tetragonal Ni12Al4C (P4/mmm) was studied in r2SCAN, where its bulk elastic modulus equals 202 GPa. tetragonal Ca8In (I4/mmm) was studied in r2SCAN, where its bulk elastic modulus equals 21 GPa. Within r2SCAN, orthorhombic Au4Ga (Cmmm) is found to have a bulk elastic modulus of 122 GPa. Within r2SCAN, Zn3Al7 (C2/m) is found to have a bulk elastic modulus of 90 GPa. CoPtSe4 (C2/m) was studied in r2SCAN+rVV10, where its bulk elastic modulus equals 66 GPa. CaCuCrS3 (P21/m) was studied in r2SCAN, where its bulk elastic modulus equals 71 GPa. Within r2SCAN, tetragonal Ag3Zn2F7 (I4/mmm) is found to have a bulk elastic modulus of 86 GPa. Within r2SCAN, tetragonal SrNi2P2 (I4/mmm) is found to have a bulk elastic modulus of 81 GPa. tetragonal La2Ni3GaSi4 (P-4m2) was studied in r2SCAN, where its bulk elastic modulus equals 123 GPa. CaAgIn3 (I4mm) was studied in r2SCAN, where its bulk elastic modulus equals 53 GPa. monoclinic Ti5Nb2Mo5 (C2/m) was studied in r2SCAN, where its bulk elastic modulus equals 181 GPa. La8P3Te4Se (R-3m) was studied in r2SCAN+rVV10, where its bulk elastic modulus equals 68 GPa. Within r2SCAN, BaPdAg2In (Imm2) is found to have a bulk elastic modulus of 56 GPa. Within r2SCAN, Pr2InGe2 (P4/mbm) is found to have a bulk elastic modulus of 66 GPa. triclinic C16H12N2NiO5 (P-1) was studied in r2SCAN+rVV10, where its bulk elastic modulus equals 14 GPa. Within r2SCAN, DyAgSb2 (P4/nmm) is found to have a bulk elastic modulus of 72 GPa. Within r2SCAN, orthorhombic Cr2CoRu (Immm) is found to have a bulk elastic modulus of 163 GPa. Within r2SCAN, orthorhombic ScGe (Pnma) is found to have a bulk elastic modulus of 98 GPa. Within r2SCAN+rVV10, monoclinic Sr6NiRh (C2/m) is found to have a bulk elastic modulus of 17 GPa. Within r2SCAN+U, monoclinic Sr4LaFe4CrO15 (Cm) is found to have a bulk elastic modulus of 155 GPa. orthorhombic La3RuTe (Pnma) was studied in r2SCAN+rVV10, where its bulk elastic modulus equals 42 GPa. Within r2SCAN, tetragonal EuIr4B4 (P4_2/n) is found to have a bulk elastic modulus of 237 GPa. monoclinic La6C2O2N (C2/m) was studied in r2SCAN, where its bulk elastic modulus equals 85 GPa. Within r2SCAN+rVV10, hexagonal LaI (P6_3/mmc) is found to have a bulk elastic modulus of 48 GPa.